DFT results

bare Cu(111) slab, surface Cu atom (bonded to 9 Cu, and to Cl of the adsorbate; level with the adsorbate-free surface's top heavy atom; one of 3 alike) beside reacted SiMe2Cl2 (split into C2H6ClSi (on Cu) and Cl (on Cu)), surface coverage 1.14 nm⁻² by r2SCAN ΔSCF on r2SCAN+rVV10 geometries (remark: its lab check passed, but had no case like this; other products may be lower) -> BE(Cu 2p3/2) relative to the Fermi edge with single-line experimental calibration 932.60 eV, Cu 2p3/2 BE shift from the substrate signal -0.20 eV, initial-state contribution to the Cu 2p3/2 core-level shift relative to the substrate peak -0.33 eV, ΔBE_final(Cu 2p3/2) vs. substrate peak 0.13 eV